rev-vdW-DF2 predicts that OH adsorbed on the MeCp-precovered Ir(211) surface (1.6 MeCp/nm²) (1.82 nm² cell) has a q_ads (Bader) of -0.44 e, a change in surface work function after adsorption of -0.03 eV and an ω_max of the adsorbate (harmonic) of 3588 1/cm.

rev-vdW-DF2 gives SiHI₂ on tetragonal MoSi₂(112), Si-terminated, precovered with (CH₃)₃CN (2.4 nm⁻²) (1.65 nm² cell) a q_ads (Bader) of -0.32 e, a change in surface work function after adsorption of 0.31 eV and an ω_max of the adsorbate (harmonic) of 2115 1/cm.

rev-vdW-DF2 gives the cyclic adsorbate cyclo[C(CHO)CHCHCHCH] on a Rh(100) slab a q_ads (Bader) of -0.52 e, a work function change upon adsorption at one adsorbate per 1.16 nm² of -0.61 eV and an ω_max of the adsorbate (harmonic) of 3117 1/cm.